* Rb2PdH4 (space group P42/mnm, No. 136), Au substituting for Pd (Au_Pd), 1 in 8: DFT (PBEsol) total spin moment per cell 0.981 μB, highest spin magnetic moment among all atomic sites 0.011 μB